{"compound": "diamond cubic silicon", "system": "F–Zn complex (F_i–Zn_Si), q = 0, point group Cs", "method": "DFT (r2SCAN)", "F-Si bond distance at the defect in the 64-site cell with one k-point [Å]": 1.647, "net spin magnetic moment [Bohr magnetons]": 1}